First-principles data

bare Ag(111), ordered monolayer of the thiol C12H26S (R-SH → RS* + ½ H2, R = dodecyl), 3.97 molecules per nm², 2 per cell by rev-vdW-DF2 (remark: this kind of calculation missed its lab check; without the metal adatoms that real thiolates bind) => molecular layer thickness, taken as the vertical distance from the uncoated surface's top atom to the layer's top atom, H not counted 12.3 Å
bare monoclinic HfO₂(001) substrate, ordered monolayer of the phosphonic acid C4H11O3P (R-PO(OH)2 → RPO3H* + H*, R = butyl, H* on a surface anion), 3.79 molecules per nm², 1 per cell by rev-vdW-DF2 (remark: this kind of calculation missed its lab check; includes a rearrangement of the surface) => molecular layer thickness, taken as the vertical distance from the uncoated surface's top atom to the layer's top atom, H not counted 5.5 Å
Al₂O₃(0001) (α phase, clean surface), ordered monolayer of the carboxylic acid C12H24O2 (R-COOH → RCOO* + H*, R = undecyl, H* on a surface anion), 5.11 molecules per nm², 1 per cell by rev-vdW-DF2 (remark: this kind of calculation missed its lab check) => molecular layer thickness, taken as the vertical distance from the uncoated surface's top atom to the layer's top atom, H not counted 15.1 Å
bare anatase TiO2(101), ordered monolayer of the thiol C12H26S (R-SH → RS* + H*, R = dodecyl, H* on a surface anion), 5.17 molecules per nm², 2 per cell by rev-vdW-DF2 (remark: this kind of calculation missed its lab check; protons moved, so the layer isn't quite the equation's product) => molecular layer thickness, taken as the vertical distance from the uncoated surface's top atom to the layer's top atom, H not counted 15.0 Å
uncoated Cu₂O(111) substrate, ordered monolayer of the phosphonic acid C11H26NO3P (R-PO(OH)2 → RPO3H* + H*, R = 11-aminoundecyl, H* on a surface anion), 4.84 molecules per nm², 3 per cell by rev-vdW-DF2 (remark: this kind of calculation missed its lab check; a non-stoichiometric surface may be more stable; not every molecule is bonded to the surface; protons moved, so the layer isn't quite the equation's product; includes a rearrangement of the surface) => molecular layer thickness, taken as the vertical distance from the uncoated surface's top atom to the layer's top atom, H not counted 15.3 Å
pristine (111) facet of Cu, ordered monolayer of the phosphonic acid C2H7O3P (R-PO(OH)2 → RPO3H* + ½ H2, R = ethyl), 5.21 molecules per nm², 2 per cell by rev-vdW-DF2 (remark: this kind of calculation missed its lab check) => molecular layer thickness, taken as the vertical distance from the uncoated surface's top atom to the layer's top atom, H not counted 5.4 Å
bare W(110), ordered monolayer of the thiol C11H22S (R-SH → RS* + ½ H2, R = undec-10-enyl), 4.04 molecules per nm², 2 per cell by rev-vdW-DF2 (remark: this kind of calculation missed its lab check) => molecular layer thickness, taken as the vertical distance from the uncoated surface's top atom to the layer's top atom, H not counted 12.1 Å
pristine (0001) facet of Co, ordered monolayer of the thiol C11H24S (R-SH → RS* + ½ H2, R = undecyl), 5.44 molecules per nm², 2 per cell by rev-vdW-DF2 (remark: this kind of calculation missed its lab check) => molecular layer thickness, taken as the vertical distance from the uncoated surface's top atom to the layer's top atom, H not counted 14.7 Å